Simulation summary

compound	symmetry	case	method	remark	heat of formation [eV per atom]	experiment
ordered Hf₀.₅Zr₀.₅SiO₄	I4̄m2	-	PBE	-	-3.13	-
ordered TiNCl₀.₇₅Br₀.₂₅	Fmm2	nanosheet, 1L	r²SCAN+D3(BJ)	-	-1.78	-
ScVB2	P21/m	-	PBEsol	-	-0.57	-
thiogallate-type Al₂CdSe₄	-	-	r²SCAN	-	-0.98	-
ordered Ge₀.₅Sn₀.₂₅Si₀.₂₅O₂	P1	-	revPBE+D3(BJ)	doubtful: it includes the strain energy of another functional's geometry	-1.75	-
SSe₂Zn₃	R3	-	PBEsol	-	-0.70	-
GeLiNO	Pca2₁	-	MACE-MPA-0 (machine-learned potential)	-	-1.26	-
SnGeSb2Te5	Cm	-	PBE	-	-0.11	-
WMoN	P2/m	-	PET-OMat-S (machine-learned potential)	-	-0.23	-
FSbSe₂Sr	P4/nmm	-	r²SCAN+D3(BJ)	-	-1.92	-
ordered Ge₀.₁Si₀.₉	Cm	-	r²SCAN	-	0.00	-
hexagonal GeO₂	-	-	PBE+D3(BJ)	doubtful: it includes the strain energy of another functional's geometry	-1.64	formation enthalpy = -132.6 kcal/mol (hexagonal)
Hf₂S₄Se₂Zr	C2/m	-	LDA	doubtful: it includes the strain energy of another functional's geometry	-1.57	-
Cl₆CsPbRbSn	P2/m	-	PBE	doubtful: it includes the strain energy of another functional's geometry	-1.51	-
HfVPt5NiSi8	Pm	-	r²SCAN	-	-0.54	-
Ni₃Cd₂Sn₂ intermetallic	C2/m	-	PBEsol	doubtful: it includes the strain energy of another functional's geometry	-0.09	-
AlAs₂GaInSb	C2	-	PBEsol+D3(BJ)	doubtful: it includes the strain energy of another functional's geometry	-0.16	-
Se₇TaTeV	P1	-	TPSS	doubtful: it includes the strain energy of another functional's geometry	-0.45	-
V2W3	C2/m	-	PBEsol	-	-0.07	-
In2AlGaO6	Cm	-	PBEsol	-	-2.08	-
scandium tantalum oxide (ScTaO₄)	Cmc2₁	-	LDA	doubtful: it includes the strain energy of another functional's geometry	-3.41	-
MoSeTe	P63mc	-	PBE+D3(BJ)	-	-0.47	-
ordered Hf₀.₅Ti₀.₅VO₄	Pm	-	PBEsol	-	-2.83	-
double perovskite Ba₂LiO₆Re	-	-	PBEsol	-	-2.46	-
ordered Hf₀.₅Zr₀.₅GeO₄	I4̄	-	TPSS	doubtful: it includes the strain energy of another functional's geometry	-2.67	-
ordered Ta₁.₅Nb₁.₅C₂P	R32	-	PET-OMat-S (machine-learned potential)	-	-0.22	-
Bi₃S₂SbSe₃Te	Cm	-	r²SCAN+D3(BJ)	-	-0.39	-
Sr3CrN3	P63/m	-	PBE	-	-0.84	-
ScTaMo₄ intermetallic	F4̄3m	-	PBE	-	-0.03	-
NiPt5GeSi5	Pm	-	PBE	-	-0.52	-
Bi₄SSb₂Te₈	C2/m	-	r²SCAN+rVV10	-	-0.24	-
ordered In₀.₅AlGa₀.₅O₃	R3	-	MACE-MPA-0 (machine-learned potential)	-	-2.47	-